Calculations on a Ni(i) center in 3C-silicon carbide (F-43m, no. 216) (charge +1, 1 unpaired electron) with PBEsol (partly with r2SCAN force constants) + T-matrix (remark: not checked against measurements; the defect's scattering is probably a little low; a charged defect's resonance can depend on the cell's size; leaves out scattering by the defect's spin or reorientation; sensitive to a small gap between the defect's levels) yield a first (lowest) phonon-scattering resonance frequency, from phase shifts, whether sharp or broad of 3.2 THz.
Calculations on a P(Mg) center in rock salt magnesia (charge +1) with PBEsol (partly with r2SCAN force constants) + T-matrix (remark: not checked against measurements; the defect's scattering is probably a little low; a charged defect's resonance can depend on the cell's size) yield a first (lowest) phonon-scattering resonance frequency, from phase shifts, whether sharp or broad of 6.3 THz.
With HSE06 (partly with r2SCAN force constants) + T-matrix, we obtain for a Fe(i) center in β-silicon nitride (P63/m, no. 176) (charge +1, 3 unpaired electrons) (remark: not checked against measurements; the defect's scattering is probably a little low; a charged defect's resonance can depend on the cell's size; leaves out scattering by the defect's spin or reorientation; this method makes the pure crystal's conductivity far too high) a first (lowest) phonon-scattering resonance frequency, from phase shifts, whether sharp or broad of 3.8 THz.
Calculations on P on O's site in monoclinic HfO2 (P21/c) (threefold O site, charge -1, P relaxed off the site) with HSE06 (partly with r2SCAN force constants) + T-matrix (remark: not checked against measurements; the defect's scattering is probably a little low; a charged defect's resonance can depend on the cell's size; the host's anharmonic force constants fit less well than usual) yield a first (lowest) phonon-scattering resonance frequency, from phase shifts, whether sharp or broad of 2.4 THz.
With PBEsol (partly with r2SCAN force constants) + T-matrix, we obtain for B on Al's site in zinc-blende AlP (F-43m) (neutral) (remark: not checked against measurements) a first (lowest) phonon-scattering resonance frequency, from phase shifts, whether sharp or broad of 6.1 THz.
With r2SCAN + T-matrix, we obtain for interstitial B in zinc-blende InP (F-43m) (charge +1) (remark: not checked against measurements; the defect's scattering is probably a little low; a charged defect's resonance can depend on the cell's size) a first (lowest) phonon-scattering resonance frequency, from phase shifts, whether sharp or broad of 1.5 THz.
With PBEsol (partly with r2SCAN force constants) + T-matrix, we obtain for a Ca(Si) center in zinc blende Ge0.5Si0.5 (ordered model, charge -2, Ca relaxed off the site) (remark: not checked against measurements; from a small supercell, whose images affect the defect strongly; the real, disordered material conducts heat much less well; rough, as an atom is too loosely held to be harmonic) a first (lowest) phonon-scattering resonance frequency, from phase shifts, whether sharp or broad of 1.5 THz.
Calculations on an As(i) center in carbon (C) (Fd-3m, no. 227) (charge +1, 2 unpaired electrons) with PBEsol (partly with r2SCAN force constants) + T-matrix (remark: not checked against measurements; leaves out scattering by the defect's spin or reorientation; from a small supercell, whose images affect the defect strongly) yield a first (lowest) phonon-scattering resonance frequency, from phase shifts, whether sharp or broad of 6.3 THz.
Calculations on a Ge(Sn) center in rutile stannic oxide (neutral) with PBEsol (partly with r2SCAN force constants) + T-matrix (remark: not checked against measurements) yield a first (lowest) phonon-scattering resonance frequency, from phase shifts, whether sharp or broad of 3.9 THz.
With HSE06 (partly with r2SCAN force constants) + T-matrix, we obtain for a H(N) center in wurtzite gallium(III) nitride (neutral, H relaxed off the site, like an interstitial beside a vacancy) (remark: not checked against measurements; from a small supercell, whose images affect the defect strongly) a first (lowest) phonon-scattering resonance frequency, from phase shifts, whether sharp or broad of 2.8 THz.
With HSE06 (partly with r2SCAN force constants) + T-matrix, we obtain for P on O's site in α-Al2O3 (R-3c) (neutral, 1 unpaired electron) (remark: not checked against measurements; leaves out scattering by the defect's spin or reorientation) a first (lowest) phonon-scattering resonance frequency, from phase shifts, whether sharp or broad of 4.7 THz.
With HSE06 (partly with r2SCAN force constants) + T-matrix, we obtain for Al on Zn's site in wurtzite ZnO (P63mc) (charge +1) (remark: not checked against measurements; the defect's scattering is probably a little low; a charged defect's resonance can depend on the cell's size) a first (lowest) phonon-scattering resonance frequency, from phase shifts, whether sharp or broad of 5.4 THz.